Simulation summary

compound & space group & case & measured & functional & remark & result \\
\hline
CdO(1 1 0) surface & #216 & 5.4 Å thick film & - & rSCAN & - & CBM depth below vacuum 4.7 eV \\
Ni$_2$SSe(11$\bar{2}$0) surface & #187 & 3.5 Å thick film & - & GGA-PBEsol & - & average DOS within approximately ±0.2 eV of the Fermi level 1.023 states/eV per atom \\
Ba3SrS4 & Pm-3m & La substituting for Sr, 1 in 4 & - & revPBE & - & calculated widest DOS gap near the Fermi level E$_F$ 2.371 eV; calculated HOMO-LUMO gap 0.000 eV \\
Al$_2$CO(11$\bar{2}$0) surface & #187 & 8.6 Å thick film & - & HSE06@PBE & - & ionization energy 5.7 eV \\
CuPt-ordered GaAlAs2 & R3m & (11-20) surface, 10.1 Å film & - & GGA-PBE & - & CBM depth below vacuum 4.3 eV \\
alpha-cristobalite SiO$_2$ & - & neutral $\mathrm{H_{i}}$ defect, 24-atom supercell & - & GGA-PBEsol & - & cell spin magnetic moment 1 Bohr magnetons; maximum atom-resolved spin moment 0.365 Bohr magnetons \\
C11b Al$_2$Fe & - & - & Al2Fe (P-1): formation enthalpy = -81.59 kJ/mol (298 K) & MACE-MPA-0 (machine-learned potential) & - & enthalpy of formation -0.3 eV/atom \\
ThSi2-type BaGe2 & I41/amd & (110) surface, 8.4 Å film & - & GGA-PBEsol & - & surface energy per unit area 0.6 J m-2 \\
orthorhombic Bi$_2$Se$_3$(0 0 1) surface & - & 11.4 Å thick film & - & GGA-PBE & - & ionization energy 5.5 eV \\
Li2AuNiO4 & I-4m2 & (100) surface, 4.3 Å film & - & GGA-PBE & - & surface energy per unit area 0.4 J m-2 \\
Ga$_3$Mg$_3$K$_2$ & #160 & neutral $\mathrm{v_{Mg}}$ defect (next to 4 Ga and 4 K), 32-site supercell, all Δμ = 0 relative to the elemental phases & - & r²SCAN & doubtful: it includes the strain energy of another functional's geometry & E$_f$ -1.4 eV \\
Ni(1 1 1) surface & - & 4.0 Å thick film & - & GGA-PBEsol & - & net magnetization 0.7 μB per atom \\
Al$_6$Ni$_2$TaTi$_3$(1 0 0) surface & #10 & 20.2 Å thick film & - & GGA-PBEsol & - & surface energy per unit area 1.8 J m-2 \\
MoW$_3$O$_{12}$ & #8 & $\mathrm{N_{O}}$ defect (site 6 of 7), 4.17% N substitution & - & r²SCAN & doubtful: the cells may differ in a second way, such as a distortion that only some of them made, so their differences needn't come from the stated change & lattice constant a 10.64 Å; unit cell dimension b 10.64 Å; avg. dopant–NN distance 1.905 Å; ΔV$_{atom}$/V$_{atom}$ -1.758 % \\
AlN(10$\bar{1}$0) surface & - & 5.4 Å thick film & - & GGA-PBEsol & doubtful: it includes the strain energy of another functional's geometry & surface energy per unit area 2.1 J m-2 \\
Ti2ZrCN2 & P3m1 & - & - & GGA-PBEsol & - & volume 10 Å³/atom \\
LaC2 & - & (001) film, about 13 Å thick, with Ge for the outermost C & - & GGA-PBE & - & electron work function 5.0 eV \\
ZnSiN$_2$ & #160 & - & - & GGA-PBEsol & - & lattice constant a 3.056 Å; c-axis lattice parameter 15.48 Å; crystallographic density D$_x$ 4.835 g/cm³; average distance from each atom to its closest neighbor 1.777 Å; minimum nearest-neighbour distance 1.653 Å \\
MgB$_2$TiO$_6$ & #148 & $\mathrm{Al_{Ti}}$ defect, substitution level 1/4 & - & GGA-PBE & - & cell spin magnetic moment 0.997 Bohr magnetons; maximum atom-resolved spin moment 0.067 Bohr magnetons \\
CdGeBr$_6$ & #146 & freestanding sheet, N = 3 layers & - & PBE+D3(BJ) & - & energy of cleavage 0.2 J m-2 \\
GaTiSb & #43 & - & - & GGA-PBEsol & - & lattice constant a 5.257 Å; unit cell dimension b 9.209 Å; c-axis lattice parameter 8.905 Å; crystallographic density D$_x$ 7.375 g/cm³; average distance from each atom to its closest neighbor 2.734 Å; minimum nearest-neighbour distance 2.722 Å \\
W2MoS3Se3 & Cm & sheet, 1 layer & - & PET-OMat-S+D3(BJ) (machine-learned potential) & - & energy of cleavage 0.5 J m-2 \\
rock-salt NbC(0 0 1) surface & #225 & 8.9 Å thick film & NbC (Fm-3m): mean surface energy = 2.35 J/m² & GGA-PBEsol & - & surface energy per unit area 1.7 J m-2 \\
monoclinic ordered In$_{0.5}$Al$_{0.25}$Ga$_{0.25}$P & No. 8 & - & - & GGA-PBEsol & - & directionally averaged hole effective mass (harmonic mean) 0.271 m_e; energy relative to the composition-weighted average of InGaP$_2$ and InAlP$_2$ in their P3m1 forms 0.560 meV per atom \\
Ge$_3$Si(11$\bar{2}$0) surface & #156 & H-terminated 11.9 Å slab & - & LDA & doubtful: it includes the strain energy of another functional's geometry & surface energy referenced to the bulk and molecular H$_2$ 0.141 J m-2 \\
WC-type NbN & #187 & - & NbN (phase not stated): formation enthalpy = -56.2 kcal/mol, or -1.22 eV/atom (298 K) & GGA-PBEsol & doubtful: it includes the strain energy of another functional's geometry & enthalpy of formation -1.4 eV/atom \\
Hg$_2$SeTe(11$\bar{2}$0) surface & #156 & 6.6 Å thick film & - & GGA-PBEsol & - & CBM depth below vacuum 4.2 eV \\
Pb$_2$SeTe(11$\bar{2}$0) surface & #166 & 8.9 Å thick film & - & HSE06@PBE & - & ionization energy 5.0 eV \\
Pb$_3$SnO$_4$ & #107 & freestanding sheet, layer number N = 1 & - & r2SCAN+rVV10 & doubtful & CBM depth below vacuum 1.6 eV \\
Mo3SeS5 & - & sheet & - & GGA-PBE & - & enthalpy of formation -0.9 eV/atom \\
Ag4Zn2Si2S5O3 & P1 & - & - & MACE-MPA-0+D3(BJ) (machine-learned potential) & - & shear sound speed (polycrystalline) 1.783 km s⁻¹; Θ$_D$ (elastic) 230.6 K \\
CoMnS$_2$ & #164 & - & - & GGA-PBEsol & - & volume 12 Å³/atom \\